Calculated properties

rev-vdW-DF2//r2SCAN+rVV10 predicts that the reaction C3H9OSi* + H* → C3H10OSi at a full inhibitor layer of (dimethylamino)trimethylsilane (bound by SiMe3(NMe2) + H* → SiC3H9* + C2H7N; 2.8 per nm²) on a-SiO₂ slab with 4.1 surface OH per nm² (lateral cell area: 1.45 nm²) (remark: r2SCAN+rVV10 missed its lab check on layers' densities and losses; a lower path may exist; an unconfirmed saddle; one patch of a glass that a learned potential made; the slab has a lower form) has an activation energy of 1.39 eV. ωB97M-V//r2SCAN+rVV10 gives the reaction H* + H* → H2(g) (recombinative desorption; both atoms leave one Si atom) with both atoms from the first of two neighbouring top atoms that aren't dimerised (SiH-H and SiH-H) on H-covered Si(001)-2×1 (2.36 nm² cell) (remark: r2SCAN+rVV10 missed its lab check on barriers) an activation barrier of 2.05 eV and an activation energy of the reverse reaction starting from the adsorbed products of 0.00 eV.